Calculated properties

Calculations on Zn₇RuO₁₆ (R3̄, rhombohedral) with r²SCAN yield a net magnetization of 0.00 μ_B/atom.
Calculations on arsenic replacing silicon (As_Si) in GeSiS₄ (I4̄, tetragonal) with the study of a defect (r2SCAN, against HSE06's band edges) yield an E_form (mid-gap Fermi level, growth conditions favoring the defect) of 0.98 eV.